First-principles data

| Formula | Space group | Case | Method | E<sub>surf</sub> [J/m^2] |
|---|---|---|---|---|
| As16 Cd7 Mo1 | No. 23 | (101) slab | r²SCAN | 0.4 |